Calculated properties

formula	case	theory	remark	result
an O vacancy with added 2 H near the interface of amorphous SiO2 on amorphous InGaZnO4 (model 2)	1.3 Å into the amorphous InGaZnO4 from interface 2	TASK	one site in one model; a metastable level in HSE06; the passivant doesn't stay bonded at the defect; the same calculation in HSE06 missed its lab check	(+1/0) charge transition level above the VBM of amorphous InGaZnO4 1.46 eV
O-vacancy defect near the interface of an amorphous HfO2 film on amorphous InGaZnO4	d = 5.2 Å from interface 2 into a-InGaZnO4, first shell 1 Ga / 2 In	HISS	one site in one model; the glass itself may hold the carrier; includes a wider rearrangement of the stack; not converged with the cell's size; a lower structure may be missing; the same calculation in HSE06 missed its lab check	(+2/0) charge transition level above the VBM of amorphous InGaZnO4 3.34 eV
V_O with added N near the a-Al2O3/a-InGaZnO4 interface	at a depth of 1.2 Å in amorphous Al2O3 from interface 1	r²SCAN	one site in one model; a metastable level in HSE06; the glass itself may hold the carrier; includes a wider rearrangement of the stack; the same calculation in HSE06 missed its lab check	(+3/+2) charge transition level above the VBM of amorphous InGaZnO4 0.34 eV